Computed values

| crystal | case | theory | shortest S-Rh distance from the solute [angstrom] | shortest S-Al distance from the solute [angstrom] | atomic volume of the S solute (Voronoi) [Å³] |
|---|---|---|---|---|---|
| RhAl (CsCl prototype), Σ3 (111)[11̄0] symmetric tilt grain boundary, S on Rh site | most stable site, one solute atom per 0.61 nm² | r2SCAN | 2.36 | 2.56 | 14.9 |